Calculated properties

r2SCAN+U gives Ca2Cu6FePt7O24 in P-1 a calculated band-gap energy of 0.00 eV. HSE06 gives NbTa3Sr2Ra2O14 in No. 25 a calculated band-gap energy of 3.09 eV.